crystal  space group  system  method  remark  result
titanium tantalum sulfide (TiTaS4)  P2/m  wavelength: 633, thickness: 10  r²SCAN, for the best-conducting or the mean polarisation  -  energy of the lowest plasmon for the best-conducting or the mean polarisation 8.01 eV; photon energy at which transitions between bands give an ε2 of 1 for the best-conducting or the mean polarisation 0.55 eV
NaPaKr2Cl6  P312  -  r²SCAN+rVV10  -  density 2.94 g/cm³; energy above competing phases 26 meV/atom; cohesive energy 3.34 eV/atom
LiLuMgN2  P3m1  -  DD-r²SCANH with spin-orbit coupling  -  excess of the least direct gap over the band gap by DD-r2SCANH 0.65 eV
CsNO2  Amm2  -  DD-r²SCANH with spin-orbit coupling  -  calculated band gap 6.87 eV
CdCl2-type CdBr2  R-3m  -  r²SCAN+D4  without LO-TO splitting  highest zone-center phonon 163 cm⁻¹
rubidium silver palladium oxide (Rb3AgPdO4)  Cmcm  -  a learned potential, harmonic, on a structure that the potential relaxed and DFT didn't  -  lowest optical phonon at Γ (negative if imaginary) by a learned potential 17 cm⁻¹; highest phonon at Γ without the LO shift by a learned potential 614 cm⁻¹; lowest phonon among the waves that double the cell (negative if imaginary) by a learned potential 17 cm⁻¹; most imaginary phonon (negative, or 0 if there is none) by a learned potential 0 cm⁻¹; top of the phonon spectrum by a learned potential 634 cm⁻¹; mean phonon frequency by a learned potential 252 cm⁻¹
SrSnP  P4/nmm  -  r2SCAN  -  phonon-limited resistivity at 300 K 46.9 μΩ cm
Zr2RuSi2  C2/m  -  r2SCAN  -  formation energy -0.97 eV per atom